{"compound": "SiI3N(C(CH3)(NCH(CH3)2))(CH(CH3)2) adsorbed on Ni/Si-terminated NiSi(111)", "method": "optB88-vdW//rev-vdW-DF2", "remark": "the same calculation in rev-vdW-DF2 missed its lab check; a lower, chelated state may have been missed", "E_ad (negative = bound) [eV]": -0.91, "formation energy with gas-phase CH4, NH3, SiH4, HI and H2 molecules as reference [eV]": 3.01}
{"compound": "SiHCl3 on Si-terminated Mo5Si3(110)", "method": "optB88-vdW//rev-vdW-DF2", "remark": "the same calculation in rev-vdW-DF2 missed its lab check", "E_ad (negative = bound) [eV]": -0.47, "formation energy w.r.t. HCl(g) + SiH4(g) + H2(g) [eV]": -2.97}
{"compound": "Mo(CO)6 adsorbed on α-cristobalite SiO2(101) with 2.4 –OSi(CH3)3 and 2.4 –OH per nm²", "system": "adsorbed as the whole molecule, 0.61 per square nanometre", "method": "RPA+rSE@PBEsol//r2SCAN+rVV10", "remark": "not checked against measurements; one of several forms of this termination", "energy of adsorption, negative when adsorption is favorable [eV]": -0.51}
{"compound": "(2,4-dimethylpentadienyl)(ethylcyclopentadienyl)ruthenium adsorbed on bare β-Mo2N(001)", "system": "adsorbed as the whole molecule, 0.69 per square nanometre", "method": "rev-vdW-DF2", "remark": "the same calculation in r2SCAN+rVV10 missed its lab check; partly dissociated, with a bond stretched by over 18%; the surface is metastable, as it has a lower form", "energy of adsorption, negative when adsorption is favorable [eV]": -2.74}
{"compound": "MoCl5 adsorbed on OH-terminated 4H-SiC(0001), with one OH on each top Si atom", "system": "adsorbed as the whole molecule, 1.02 per square nanometre", "method": "RPBE-D3//r2SCAN+rVV10", "remark": "not checked against measurements; the gap nearly closes, so it's sensitive to the cell and method; an idealized termination", "energy of adsorption, negative when adsorption is favorable [eV]": -0.44}
{"compound": "HfBr4 on hydroxylated monoclinic ZrO2(-111) with 4.5 bridging OH per nm²", "system": "adsorbed as the whole molecule, 0.75 per square nanometre", "method": "ωB97M-V//r2SCAN+rVV10", "remark": "not checked against measurements; a bond of the surface opens", "energy of adsorption, negative when adsorption is favorable [eV]": -3.68}
{"compound": "MoF6/MoSi2(110) (tetragonal phase, Mo/Si-terminated)", "method": "optB88-vdW//rev-vdW-DF2", "remark": "the same calculation in rev-vdW-DF2 missed its lab check", "E_ad (negative = bound) [eV]": -2.20, "formation energy (reference species: Mo(s), HF(g), H2(g)) [eV]": -4.08}
{"compound": "AlCl3 adsorbed on OH-terminated Si(111), with one OH on each top Si atom", "system": "adsorbed as the whole molecule, 0.87 per square nanometre", "method": "ωB97M-V//r2SCAN+rVV10", "remark": "not checked against measurements; an idealized termination; counts from the monomer, though the vapour can be largely dimers", "energy of adsorption, negative when adsorption is favorable [eV]": -1.87}